{"compound": "Ag3 Ni3 Sn2", "space_group": "No. 38", "system": "-3% biaxial strain in the (001) plane", "method": "DFT (PBEsol)", "lattice constant a [Å]": 4.307, "b-axis lattice constant [Å]": 5.452, "c [Å]": 10.34, "ρ [g/cc]": 10.08, "mean nearest-neighbor separation [Å]": 2.647, "shortest Ni–neighbor distance in the first coordination shell [Å]": 2.590}
{"compound": "Hf2 N4 Nb1 Ti1", "space_group": "No. 47", "method": "PET-OMat-S (machine-learned potential)", "bulk modulus B [GPa]": 275}
{"compound": "O6 Ru1 Sr2 Zr1", "space_group": "No. 123", "method": "SevenNet-0 (machine-learned potential)", "remark": "without LO-TO splitting", "highest Γ-point phonon frequency [1/cm]": 745}
{"compound": "In3 Lu1", "space_group": "No. 221", "method": "CHGNet 0.3.0 (machine-learned potential)", "VRH shear modulus G [GPa]": 5.52, "E_VRH [GPa]": 16.05, "stiffness matrix element C11 [GPa]": 62.54, "stiffness matrix element C12 [GPa]": 55.19, "stiffness matrix element C44 [GPa]": 7.26, "νH": 0.454}
{"compound": "Mg5 O6 Sn1", "space_group": "No. 8", "method": "SevenNet-0 (machine-learned potential)", "bulk modulus B [GPa]": 74}
{"compound": "CuBiS2", "space_group": "P3m1", "system": "at 6 GPa", "method": "DFT (PBE)", "electronic DOS in a window of about ±0.2 eV centered on the Fermi energy [states/eV per atom]": 0.574, "avg. Fermi velocity vF [10⁵ m/s]": 4.265}
{"compound": "Ge1 Si3 W2", "space_group": "No. 6", "system": "+3% uniaxial strain along [001]", "method": "r2SCAN meta-GGA", "average volume per atom [Å3/atom]": 14}
{"compound": "BaCdPF", "space_group": "P4/nmm", "method": "RPBE", "average volume per atom [Å3/atom]": 24}
{"compound": "BaAl2HfO6", "space_group": "P4/mmm", "system": "at 2.5 GPa", "method": "r2SCAN meta-GGA", "remark": "doubtful", "reciprocal of the direction-averaged inverse hole effective mass [mₑ]": 2.158}
{"compound": "Cu2 F6 Fe1 Rb1", "space_group": "No. 225", "method": "PBE+U", "maximum local spin moment [Bohr magnetons]": 4.420}
{"compound": "Cd1 Mg2 O4 Zn1", "space_group": "No. 6", "system": "-1.6% biaxial strain in the (001) plane", "method": "HSE06@PBE", "calculated energy gap [eV]": 2.7}
{"compound": "C1 N2 Nb1 Ta2", "space_group": "No. 6", "method": "MACE-MPA-0 (machine-learned potential)", "average volume per atom [Å3/atom]": 12}
{"compound": "Hg5 S3 Se2", "space_group": "No. 160", "method": "PET-MAD-S 1.6 (machine-learned potential)", "stiffness matrix element C44 [GPa]": 11.11, "νH": 0.384, "polycrystalline longitudinal elastic wave velocity vl [km s⁻¹]": 2.978, "transverse sound velocity vt of the polycrystalline aggregate [km s⁻¹]": 1.294, "θD from the mean sound velocity [K]": 144.0}
{"compound": "Cd1 Se4 Sn3", "space_group": "No. 12", "method": "rev-vdW-DF2", "average distance from the Se site to its first coordination shell [Å]": 2.907}
{"compound": "Ba1 Hf1 S3", "space_group": "No. 156", "method": "r2SCAN meta-GGA", "remark": "doubtful: it includes the strain energy of another functional's geometry", "formation energy [eV/atom]": -1.8}
{"compound": "YPbPS", "space_group": "P4/mmm", "system": "-4.5% biaxial strain in the (001) plane", "method": "RPBE", "average volume per atom [Å3/atom]": 24}